| Compound | Symmetry | System | Theory | Calculated bandgap energy [eV] |
|---|---|---|---|---|
| ordered ZnInAsSe0.5S0.5 | Pm | 1 + 1 superlattice | HSE03 | 0.76 |
| AgRuMg2 | P4/mmm | - | HSE06 | 0.00 |